Calculated properties

formula  symmetry  case  theory  remark  result
Al1 As1 Ga1 N1  P3m1, trigonal  -  GGA-PBE  -  density of states within about 0.4 eV of the Fermi energy 0.143 states/eV per atom
ordered NbAs$_{0.25}$P$_{0.75}$  C2, monoclinic  -  GGA-PBEsol  -  density of states within about 0.4 eV of the Fermi energy 0.256 states/eV per atom
Pt1 Te1  R-3m, rhombohedral  substitutional Sb on the Te site (Sb$_{Te}$), 1/14 substitution  r²SCAN+D3(BJ)  -  density of states within about 0.4 eV of the Fermi energy 0.430 states/eV per atom
CoPt3Ge2Si2  Pm  -  r²SCAN  -  density of states within about 0.4 eV of the Fermi energy 0.256 states/eV per atom
TaMoS4  -  sheet  GGA-PBEsol  -  density of states within about 0.4 eV of the Fermi energy 0.432 states/eV per atom
D022 tantalum trialuminide  -  substitutional Zn on the Al site (Zn$_{Al}$) (site 1 of 2), 6.67% Zn-doped  GGA-PBE  -  density of states within about 0.4 eV of the Fermi energy 0.213 states/eV per atom
Co1 Ni3 Si8  Cmmm, orthorhombic  substitutional Ge on the Si site (Ge$_{Si}$) (next to 2 Co, 2 Ni and 6 Si), 12.5% Ge-doped  GGA-PBE  -  density of states within about 0.4 eV of the Fermi energy 0.222 states/eV per atom
CoAl3  Pm-3m  Si substituting for Al, 1 in 24  GGA-PBEsol  -  density of states within about 0.4 eV of the Fermi energy 0.417 states/eV per atom
Ag1 Li2 Sn1  F-43m, cubic  neutral missing Li atom (v$_{Li}$) (next to 4 Ag and 4 Li), supercell of 32 atoms  revPBE  -  density of states within about 0.4 eV of the Fermi energy 0.301 states/eV per atom
In1 O3 Ti1  R3c, rhombohedral  -  SCAN  -  density of states within about 0.4 eV of the Fermi energy 0.422 states/eV per atom; spin polarisation in the vicinity of the Fermi level 73.64 %; maximum local spin moment 0.647 μ_B
Al2 C6 Ta7 Ti1  P3m1, trigonal  substitutional N on the C site (N$_{C}$) (site 2 of 6), 16.7% N-doped  WC  -  density of states within about 0.4 eV of the Fermi energy 0.355 states/eV per atom
NbWSe2Te2  P3m1  As substituting for Se (next to 3 Nb), 12.5% As  vdW-DF  doubtful: the average over energy may be far from the value at the Fermi level itself, and can even change the other way  density of states within about 0.4 eV of the Fermi energy 0.453 states/eV per atom
Fe4Co  I4/m  -  GGA-PBEsol  -  density of states within about 0.4 eV of the Fermi energy 0.665 states/eV per atom; spin polarisation in the vicinity of the Fermi level -8.06 %; maximum local spin moment 2.526 μ_B
Al1 Co2 Ta1  P4/mmm, tetragonal  -  LAK  -  density of states within about 0.4 eV of the Fermi energy 0.600 states/eV per atom
Al4 Co1 Cu1  P4/mmm, tetragonal  neutral Co-on-Al antisite defect (Co$_{Al}$), supercell of 24 atoms  GGA-PBEsol  -  density of states within about 0.4 eV of the Fermi energy 0.502 states/eV per atom
W3Ge2Si4  Fmm2  -  GGA-PBEsol  -  density of states within about 0.4 eV of the Fermi energy 0.182 states/eV per atom
Ge1 Ni2 Pt1 Ti2  Pmn2$_{1}$, orthorhombic  -  GGA-PBEsol  -  density of states within about 0.4 eV of the Fermi energy 0.765 states/eV per atom
Co1 Fe5 Pd3 Rh1  P4mm, tetragonal  -  r²SCAN+rVV10  -  density of states within about 0.4 eV of the Fermi energy 0.666 states/eV per atom; spin polarisation in the vicinity of the Fermi level -57.45 %; maximum local spin moment 3.339 μ_B
Si2CGe  R3m  Sb substituting for Ge, 1 in 7  GGA-PBEsol  -  density of states within about 0.4 eV of the Fermi energy 0.233 states/eV per atom
Ge2 Mo1 Nb1 Si6 W2  Pm, monoclinic  -  optB88-vdW  -  density of states within about 0.4 eV of the Fermi energy 0.251 states/eV per atom; mixing energy relative to WMoGeSi$_{3}$ and WNbGeSi$_{3}$ in the Pm structure 2.788 meV/atom
NbMoS3Se  P3m1  Cl substituting for S (site 2 of 6), 5.56% Cl  r²SCAN+D3(BJ)  -  density of states within about 0.4 eV of the Fermi energy 0.471 states/eV per atom
6R-calcium disilicide  -  substitutional As on the Si site (As$_{Si}$) (site 1 of 2), 1/16 substitution  WC  -  density of states within about 0.4 eV of the Fermi energy 0.250 states/eV per atom
LaNiSi  I41md  Co substituting for Ni, under -1.5% of biaxial strain in the (001) plane (on the ordered crystal's own axes), 1 in 10  GGA-PBEsol  -  density of states within about 0.4 eV of the Fermi energy 0.809 states/eV per atom
TiTaSi4  F222  Nb substituting for Ta, 25% Nb  GGA-PBE  -  density of states within about 0.4 eV of the Fermi energy 0.292 states/eV per atom